First-principles data

compound  space group  system  theory  remark  result
tetragonal BaMgGe  No. 129  -  DFT-r2SCAN  -  sum of the 0 K compliance matrix elements S11 and S12 14.0 1/TPa; compliance coefficient S13 (0 K) -5.98 1/TPa; compliance coefficient S33 (0 K) 24.9 1/TPa
monoclinic Mg2Cd2TeSe3  No. 5  -  r2SCAN and r2SCAN+rVV10  -  largest component of the Pockels tensor 3.05 pm/V; largest EO figure of merit n³r 38.3 pm/V; max. EO figure of merit n³r/ε_r (ε_r parallel to the field) 4.63 pm/V
cubic SrIn2O4  No. 227  -  DFT-r2SCAN  without LO-TO splitting  highest phonon wavenumber at q = 0 (without LO–TO splitting) 599 1/cm
monoclinic Sb2S3  No. 12  conduction electrons  r2SCAN with spin–orbit coupling  -  Seebeck coefficient at 900 K and a carrier concentration of 1e+18 cm⁻³ -629 uV/K; Seebeck coefficient at 900 K and a carrier concentration of 1e+19 cm⁻³ -434 uV/K; Seebeck coefficient at 900 K and a carrier concentration of 1e+20 cm⁻³ -240 uV/K; Seebeck coefficient at 900 K and a carrier concentration of 1e+21 cm⁻³ -73 uV/K
SrUP2S8  P42/mbc  at 600 K  r2SCAN+rVV10  -  lattice thermal conductivity κ_L 0.89 W m⁻¹ K⁻¹; isotope-pure lattice thermal conductivity (LTC) 0.90 W m⁻¹ K⁻¹; lattice thermal conductivity including grain-boundary scattering (100 nm grains) 0.68 W m⁻¹ K⁻¹; lattice contribution to the thermal diffusivity 0.54 mm²/s; C_V/V 1.64 MJ/(m³ K); heat-capacity-weighted anharmonic linewidth (% of frequency) 4.8
orthorhombic SnGeO4  No. 65  -  DFT-r2SCAN  -  mean force-constant self-term for Sn 470 N/m; mean force-constant self-term for Ge 370 N/m; mean force-constant self-term for O 265 N/m
triclinic SrV2(P2O7)2  No. 2  temperature: 600 K  r2SCAN+U  -  3rd-order/2nd-order force ratio in percent for thermal displacements with classical statistics 19; percentage share of four-phonon interactions in the scattering of heat-conducting phonons 24; 100 × κ_C/(κ_P + κ_C) 39
monoclinic Ca3P3N7  No. 13  temperature: 300 K  DFT-r2SCAN  -  3rd-order/2nd-order force ratio in percent for thermal displacements with classical statistics 12; percentage share of four-phonon interactions in the scattering of heat-conducting phonons 19; 100 × κ_C/(κ_P + κ_C) 35
AuGaSe2  P42/m  -  r2SCAN+rVV10 and r2SCAN  -  most intense Raman peak 200 1/cm; area % of the strongest Raman peak 51; scattering efficiency of the most intense Raman band 2400 ×10⁻⁹ per cm per sr; differential Raman cross section per unit volume summed over all lines 4700 ×10⁻⁹ per cm per sr; average high-frequency dielectric constant ε_∞ 5.54
monoclinic Sr2Sb2O2Se3  No. 12  hole carriers  HSE06 with spin–orbit coupling  -  Seebeck coefficient at 600 K and a carrier concentration of 1e+18 cm⁻³ 518 uV/K; Seebeck coefficient at 600 K and a carrier concentration of 1e+19 cm⁻³ 323 uV/K; Seebeck coefficient at 600 K and a carrier concentration of 1e+20 cm⁻³ 160 uV/K; Seebeck coefficient at 600 K and a carrier concentration of 1e+21 cm⁻³ 58 uV/K
BaTeSe  Imm2  electrons  HSE06 with spin–orbit coupling  -  Seebeck coefficient at 600 K and a carrier concentration of 1e+18 cm⁻³ -8 uV/K; Seebeck coefficient at 600 K and a carrier concentration of 1e+19 cm⁻³ -7 uV/K; Seebeck coefficient at 600 K and a carrier concentration of 1e+20 cm⁻³ -7 uV/K; Seebeck coefficient at 600 K and a carrier concentration of 1e+21 cm⁻³ -1 uV/K
monoclinic AgAl(SO4)2  No. 12  conduction electrons  HSE06 with spin–orbit coupling  -  Seebeck coefficient at 600 K and a carrier concentration of 1e+18 cm⁻³ -519 uV/K; Seebeck coefficient at 600 K and a carrier concentration of 1e+19 cm⁻³ -323 uV/K; Seebeck coefficient at 600 K and a carrier concentration of 1e+20 cm⁻³ -143 uV/K